Calculated properties

## ordered ZnSe0.75S0.25 (R3m, No. 160), (11-20)-oriented surface
DFT-r2SCAN results
valence band maximum below the vacuum level: 6.03 eV